{"formula": "reaction Ru(C6H6)(chd)* → Ru(C6H6)* + chd* on Ru(0001) precovered with 7.5 O per nm²", "case": "1.59 nm² cell, chd: 1,3-cyclohexadiene", "xc": "harmonic transition-state theory on optB88-vdW//rev-vdW-DF2", "remark": "the same calculation in rev-vdW-DF2 missed its lab check on clean surfaces' barriers; may be too fast, as any rise to the separated fragments isn't counted", "lg(k_fwd/s⁻¹) at 200 °C": -22.4, "lg(k_fwd/s⁻¹) at 300 °C": -16.2, "lg(k_fwd/s⁻¹) at 400 °C": -11.9, "common logarithm of the reaction probability per surface collision from the gas phase at 300 °C, layer blocking not included": -22.2}